DFT results

## Hf₃Zr₃PdSb₂ [P31m], neutral Hf_{Zr} defect, 27-atom simulation cell
SCAN+rVV10 results
density of states N(E) averaged over approximately EF ± 0.4 eV: 0.636 states/eV per atom

## BaIrRhGa₅ [C2/m]
MACE-MPA-0 (machine-learned potential) results
bulk modulus K: 49 GPa

## NbW₆Mo₅ [Immm]
PBEsol results
density of states N(E) averaged over approximately EF ± 0.4 eV: 0.497 states/eV per atom
G_Hill: 138.7 GPa
VRH Young's modulus: 359.6 GPa
Poisson's ratio (Voigt–Reuss–Hill average): 0.296
longitudinal wave velocity of the polycrystalline aggregate: 5.686 km/s
shear sound speed (polycrystalline): 3.061 km/s

## ScPd₆Sn₂ [P6̄2m], neutral Sc_{Pd} defect (13-fold site), 27-atom cell, chemical potentials of the pure elements
MACE-MPA-0 (machine-learned potential) results
formation energy E_f: -0.72 eV

## Y₂MnZrS₆ [R3], neutral Sᵢ defect, 30-atom simulation cell
r²SCAN results
calculated widest gap in the density of states around EF: 1.498 eV
calculated ε(lowest unoccupied) − ε(highest occupied): 1.498 eV

## AuInSb(110) [F4̄3m], 9.4 Å slab
r²SCAN results
surface energy per unit area: 0.40 J m⁻²

## scheelite-type barium tungsten oxide, Mn_{W} defect, 1 of 4 replaced
GW (G0W0 from r2SCAN) results
remark: doubtful
calculated widest gap in the density of states around EF: 2.412 eV

## Zr2AuAg [P4/mmm], neutral C interstitial, 32-atom cell, from the pure elements
r2SCAN+SOC results
formation energy E_f: -0.61 eV

## Sb₂SSeTe [C2/m], isolated sheet, 3-layer
r2SCAN+D3(BJ) results
E_vac − E_VBM: 4.89 eV

## Mg₂CdZnO₄ [Pm], neutral Vac_{O} defect (site 1 of 8), 64-atom cell, chemical potentials of the pure elements
MACE-MPA-0+D3(BJ) (machine-learned potential) results
formation energy E_f: 3.34 eV

## RhPt₄Pd₇ [P3̄m1], Au_{Pt} defect (site 2 of 2), 8.33% Au doping
r²SCAN results
density of states N(E) averaged over approximately EF ± 0.4 eV: 1.593 states/eV per atom

## Cu₃SbSe₄ [I4̄2m], Pd_{Sb} defect, 1 of 4 replaced
TM results
remark: doubtful: it includes the strain energy of another functional's geometry
energy of substitution: 0.56 eV